DFT results

When Co3Ni4 in I4/mmm is calculated with MEAM (force field), the volume is 11.0 Å³/atom.